Computed values

Calculations on Ti2Mn4Au3 (P4/nmm) (transition: Néel) with PBE force theorem, Monte Carlo yield a T_N (magnetic force theorem) of 1131 K.
In the lab, SrVHO2 (P4/mmm) shows a Néel temperature of 378 K. With PBE force theorem, Monte Carlo, we obtain for SrVHO2 (P4/mmm) (transition: Néel) a T_N (magnetic force theorem) of 258 K.
Calculations on MgNiO2 (P4/mmm) (transition: Néel) with PBE force theorem, Monte Carlo yield a T_N (magnetic force theorem) of 673 K.
With PBE force theorem, Monte Carlo, we obtain for KLaTc2O6 (Pmma) (transition: Néel) a T_N (magnetic force theorem) of 586 K.
When MnO (Fm-3m) is measured, the Néel temperature is 122.15 K. With PBE force theorem, Monte Carlo, we obtain for MnO (Pmn21) (transition: Néel) a T_N (magnetic force theorem) of 403 K.